Calculated properties

Formula	Space group	Functional	Result
PtSeBr2	P-1	r²SCAN+rVV10	CBM effective mass 0.64 m_0
Mg2ScSe3	C2/m	DFT-r2SCAN	per-atom electron population of the occupied Sc(3d) states 1.9; occupied Sc 3d band centre relative to E_F -3.17 eV; per-atom electron population of the occupied Se(4p) states 5.2; occupied Se 4p band centre relative to E_F -4.99 eV
SnTiCl6	C2/m	r²SCAN+rVV10	minimum Ti–Cl interatomic distance 2.34 Å; minimum Sn–Cl interatomic distance 2.77 Å
LaTlLi2O4	I-42m	r²SCAN shifted to the HSE06 gap	energy at which direct absorption first reaches 1 per micrometre 3.43 eV; calculated E_onset − E_g 0.26 eV; energy at which direct absorption first reaches 10 per micrometre 3.72 eV; direct absorption coefficient at 589 nm 0.00 per μm; theoretical maximum power conversion efficiency of a 0.5 μm thick solar cell from direct absorption 1.4 %